1. amorphous indium gallium zinc oxide with an atomic ratio of In:Ga:Zn = 3:1:2, O atom (neighbours Zn at 1.85 Å (which has 4 O), In at 2.05 Å (4 O), In at 2.14 Å (6 O); 3.28 Å from the defect) at an O vacancy holding one H (charge +1; as H on metal; the missing O was bonded to 2 In and 1 Ga; nearest metals In at 2.0 Å, In at 2.4 Å, Ga at 2.4 Å, Ga at 3.2 Å and Zn at 3.5 Å): LAK on r2SCAN geometries (remark: such values missed their lab check; a learned potential made the glass) ¹⁷O quadrupolar coupling constant C_Q 4.70 MHz, EFG asymmetry parameter η 0.65
2. a-InGaZnO4 cooled at a rate of 3 × 10¹² K/s, O atom (bonded to 2 In and 2 Zn; 2.98 Å from the defect) at an O vacancy holding two H (charge 0; as two H on metals; the missing O was bonded to 2 In, 1 Ga and 1 Zn; nearest metals Ga at 1.7 Å, Zn at 2.0 Å, In at 2.2 Å, In at 2.6 Å and Zn at 3.3 Å): LAK on r2SCAN geometries (remark: such values missed their lab check; a learned potential made the glass) ¹⁷O quadrupolar coupling constant C_Q -1.71 MHz
3. amorphous In-Ga-O with In:Ga = 1:2, O atom (bonded to 3 Ga; 3.90 Å from the defect) at interstitial H (charge +1; as a hydroxyl; nearest metals Ga at 2.5 Å, Ga at 2.5 Å, Ga at 2.7 Å, Ga at 3.3 Å and Ga at 3.5 Å): HSE06 on r2SCAN geometries (remark: such values missed their lab check; a learned potential made the glass) ¹⁷O quadrupolar coupling constant C_Q 4.94 MHz
4. amorphous In-Ga-Zn oxide (In:Ga:Zn = 3:2:1), O atom (bonded to 2 Ga and 1 Zn at 1.83 to 2.03 Å), defect-free, quenched sample 2: DFT-r2SCAN (remark: such values missed their lab check; a learned potential made the glass) ¹⁷O quadrupolar coupling constant C_Q 5.22 MHz, EFG asymmetry parameter η 0.18
5. amorphous In-Ga-Zn oxide (In:Ga:Zn = 10:1:1), O atom (bonded to 3 In and 1 Zn; 2.84 Å from the defect) at interstitial H (charge +1; as a hydroxyl; nearest metals Zn at 2.4 Å, In at 2.6 Å, Ga at 2.6 Å, In at 2.7 Å and In at 2.8 Å): DFT-r2SCAN (remark: such values missed their lab check; a learned potential made the glass) ¹⁷O quadrupolar coupling constant C_Q -1.25 MHz, EFG asymmetry parameter η 0.41
6. amorphous In-Ga-Zn oxide (In:Ga:Zn = 4:1:1), O atom (bonded to 3 In at 2.03 to 2.13 Å), defect-free, quenched sample 3: DFT-r2SCAN (remark: such values missed their lab check; a learned potential made the glass) ¹⁷O quadrupolar coupling constant C_Q 5.82 MHz, EFG asymmetry parameter η 0.73
7. amorphous indium gallium zinc oxide with an atomic ratio of In:Ga:Zn = 2:3:1, O atom (bonded to 2 In, 1 Ga and 1 Zn; 3.17 Å from the defect) at interstitial H (charge +1; as a hydroxyl; nearest metals Ga at 2.6 Å, Zn at 2.6 Å, Ga at 2.6 Å, Ga at 2.9 Å and Ga at 3.3 Å): LAK on r2SCAN geometries (remark: such values missed their lab check; a learned potential made the glass) ¹⁷O quadrupolar coupling constant C_Q -2.86 MHz
8. amorphous indium gallium zinc oxide with an atomic ratio of In:Ga:Zn = 1:3:6, O atom (bonded to 2 Ga and 1 Zn; 2.88 Å from the defect) at an O vacancy holding two H (charge +2; as one H on metal and a hydroxyl; the missing O was bonded to 1 In, 1 Ga and 1 Zn; nearest metals Ga at 2.1 Å, Zn at 2.5 Å, In at 2.7 Å, Zn at 3.3 Å and Ga at 3.5 Å): LAK on r2SCAN geometries (remark: such values missed their lab check; a learned potential made the glass) ¹⁷O quadrupolar coupling constant C_Q 4.71 MHz
9. amorphous In-Zn-O with In:Zn = 1:5, O atom (bonded to 4 Zn; 3.96 Å from the defect) at an O vacancy holding one H (charge -1; as H on metal; the missing O was bonded to 4 Zn; nearest metals Zn at 1.8 Å, Zn at 1.9 Å, Zn at 2.2 Å, Zn at 2.8 Å and Zn at 3.4 Å): LAK on r2SCAN geometries (remark: such values missed their lab check; a learned potential made the glass; it may ionize in a larger cell; metals trap two of the electrons, and in HSE06 such forms are almost never as stable as charge +1) ¹⁷O quadrupolar coupling constant C_Q -1.95 MHz
10. amorphous indium gallium zinc oxide with an atomic ratio of In:Ga:Zn = 5:1:6, O atom (bonded to 1 In and 3 Zn; 3.18 Å from the defect) at interstitial H (charge -1; as H on metal; nearest metals Zn at 1.7 Å, Zn at 1.7 Å, Ga at 2.8 Å, Zn at 3.0 Å and In at 3.1 Å): LAK on r2SCAN geometries (remark: such values missed their lab check; a learned potential made the glass; usually not the lowest form at this charge) ¹⁷O quadrupolar coupling constant C_Q -2.14 MHz
11. amorphous In-Ga-Zn oxide (In:Ga:Zn = 5:1:3), O atom (bonded to 3 In and 1 Zn; 2.36 Å from the defect) at an O vacancy (charge 0; the missing O was bonded to 3 In; nearest metals In at 2.0 Å, Zn at 2.2 Å, In at 2.4 Å, In at 2.5 Å and In at 2.9 Å): HSE06 on r2SCAN geometries (remark: such values missed their lab check; a learned potential made the glass; the structure isn't a minimum in HSE06; it may ionize in a larger cell) ¹⁷O quadrupolar coupling constant C_Q 1.90 MHz
12. amorphous Ga2O3, O atom (bonded to 3 Ga; 3.56 Å from the defect) at interstitial H (charge +1; as a hydroxyl; nearest metals Ga at 2.4 Å, Ga at 2.5 Å, Ga at 2.6 Å, Ga at 2.6 Å and Ga at 2.7 Å): HSE06 on r2SCAN geometries (remark: such values missed their lab check; a learned potential made the glass) ¹⁷O quadrupolar coupling constant C_Q 5.17 MHz